* cubic Mn4Rh4Co3IrSi4 in P-43m, No. 215: r2SCAN+rVV10 (remark: doubtful: it includes the strain energy of another functional's geometry) E_form -0.64 eV per atom